At the LAK on r2SCAN geometries level, a Ga atom (bonded to 5 O; 3.43 Å from the defect) at interstitial H (charge -1; as a hydroxyl; nearest metals Zn at 2.4 Å, Ga at 2.4 Å, Ga at 2.8 Å, Ga at 3.4 Å and Ga at 3.6 Å) in non-crystalline InGaZnO4 formed by cooling at 270 kelvin per picosecond (remark: such values missed their lab check; a learned potential made the glass; metals trap two of the electrons, and in HSE06 such forms are almost never as stable as charge +1; includes a lasting rearrangement of the glass) shows a gallium-71 quadrupolar coupling C_Q of 16.2 MHz.